compound  space group  case  method  remark  result
InGaZnO4  P2/m  P on O's site, with its cations ordered, on the O site with 2 Ga + 2 Zn neighbours at a mean 2.03 Å, net spin 1 μB at charge 0 and 0 μB at charge -1, in a metastable form at charge -1  HSE06  one charge is never the lowest (negative U)  generalized coordinate change ΔQ, charge states 0/-1 5.14 amu^½ Å; largest atomic displacement between the 0 and -1 charge states 0.41 angstrom
Ru(0001) surface with a 1/4 ML p(2×2) oxygen adlayer in hcp hollow sites  -  C atom (bonded to H, 2 C and Ru; one of 5 alike) of intact adsorbed RuCpEt(CO)2, 0.99 nm⁻² coverage  PBEsol ΔSCF on r2SCAN+rVV10 geometries  its lab check passed, but had no case like this; at best metastable, as a reacted form is lower  C 1s core-electron binding energy (CEBE) from E<sub>F</sub> on a scale anchored to one measured line 284.83 eV
the gas-phase dissociative ionization e⁻ + imidazole → C3H3N2 (SMILES C1=CN=C[N]1) + H⁺ + 2 e⁻  -  -  CCSD(T)//ωB97X-D3(BJ)  -  thermochemical threshold E<sub>th</sub>(0 K) 17.67 eV
hydroxylated (101) surface of α-cristobalite SiO<sub>2</sub>, 4.9 OH nm⁻², all single silanols  -  reaction O-SiH3* + H2O2 → O-SiH2(OH)* + H2O (oxidant's insertion; following O-H* + SiH3(NiPr2) → O-SiH3* + HNiPr2; the grafted Si is bonded to one O of the surface), lateral cell area of 1.63 nm²  HSE06-D3(BJ)//r2SCAN+rVV10  not checked against measurements  adsorption energy before reaction (negative if bound) -0.65 eV; net reaction energy including product desorption, from separated reactants to separated products -5.02 eV; reaction energy from separated reactants to adsorbed products, before desorption -5.47 eV; energy cost of desorbing the gaseous product from the surface 0.45 eV
bare α-Al2O3(0001)  -  reaction Al(dmae)2* + Hdmae(g) → Al(dmae)3* + H* (on O) (dmae = 2-dimethylaminoethoxide) at a top Al atom (originally bonded to 3 O), 1.37 nm² cell  RPBE//r2SCAN+rVV10  not checked against measurements; a state may be metastable; crowded by its periodic images  reaction energy for uptake of the ligand 0.21 eV
one Au atom on a free-standing trigonal-prismatic (1H) WS<sub>2</sub> monolayer missing two adjacent S atoms from its upper face  -  -  RPBE on r2SCAN+rVV10 geometries  the same calculation in r2SCAN+rVV10 missed its lab check  maximum binding energy over all sites, relative to the free atom (positive = bound) 1.81 eV; energy at the penetration transition state, referenced to the free atom 4.15 eV; ΔE<sub>min</sub> (ref. adatom on pristine sheet) -1.56 eV; energy of the penetration transition state referenced to the adatom on the pristine sheet 4.40 eV
elementary step CH<sub>2</sub>C(C)NH<sub>2</sub>* → CH<sub>2</sub>CC* + NH<sub>2</sub>* on the Mo/N termination of β-Mo<sub>2</sub>N(001)  -  -  rev-vdW-DF2  the program warned about an electronic state  C-N bond length in the transition state (breaking bond) 2.16 angstrom; magnitude of the imaginary frequency at the transition state in the rigid-slab approximation 319 cm-1; Q<sub>ads</sub>^TS (Bader, net) -1.32 e; ΔZPE‡ (forward) -0.14 eV
an adatom of Te on free-standing monolayer 2H-WTe2  -  -  r2SCAN+rVV10  not checked against measurements  binding energy of the free neutral atom to the sheet (positive if bound) 1.32 eV
aqueous Si-N acid hydrolysis of SiF<sub>3</sub>-NHSiH<sub>3</sub> (SiN cluster model) with H<sub>3</sub>O⁺  -  1 M etchant, 3 more waters treated explicitly, associative channel  ωB97M-V/SMD//B3LYP-D4  this method missed its lab check; a structure keeps a stray imaginary mode; probably too high, as the hydronium must stay beside the bond  ΔG of the second intermediate vs. separated reactants (adduct, 25 °C) 5.4 kJ mol⁻¹
gas-phase reaction CoCp(C2H4)2 + NH3 → Co(NH2)(C2H4)2 + CpH  -  -  PBE0-D3(BJ)  not checked against measurements  298 K reaction enthalpy 113.2 kJ mol⁻¹; reaction entropy ΔS<sub>r</sub> (298 K, 1 bar) 63 J/(mol K)
clean surface of amorphous HfO<sub>2</sub>  -  ligand transfer O* + PCl3 → O-PCl2* + Cl*, which hands Cl to a top Hf atom (originally bonded to 5 O), A = 1.19 nm² per surface cell  rev-vdW-DF2//r2SCAN+rVV10  not checked against measurements; one patch of a glass that a learned potential made  ΔE<sub>rxn</sub> (separated reactants → product) -2.53 eV; minimum ΔE<sub>rxn</sub> over the sites sampled (separated reactants → product) -3.12 eV
gas-phase reaction CH3CH(CH3)CH(CH3)CH3 → CH3CH(CH3)CHCH3 + CH3  -  -  a collision-limit estimate on PBE0-D3(BJ) with Lindemann falloff  not checked against measurements  log10 of an upper bound on the rate constant in s⁻¹ at 300 °C, in 100 Pa of N<sub>2</sub> -11.8